Computed values

Sr2ZrHfO6 (P4/mmm), on the lattice of Sr2ZrTiO6 by GGA-PBE (remark: doubtful) → reciprocal of the direction-averaged inverse hole effective mass 1.239 m0